Computed values

We ran r²SCAN on rhombohedral BaTiF6 (space group R-3m) and found that its shear modulus μ is 27 GPa and its Young's modulus is 70 GPa.